Calculated properties

crystal	system	method	shortest selenium–sulfur distance [Å]	θ(S–Se–S) [deg]
gaseous SeS2⁺	doublet, rearranged, cation of: selenium disulfide	ωB97X-D3(BJ)	2.222	52